Calculated properties

* Cu₂CoSiS₄ [I4̄2m]: rMS-RPBEl (remark: not the ground state; doubtful: it includes the strain energy of another functional's geometry) formation energy -0.34 eV/atom